{"compound": "tetragonal BaHg2As2 (barium mercury arsenide)", "space_group": "I4_1/amd, no. 141", "method": "r²SCAN", "magnetization M [μB/atom]": 0.00}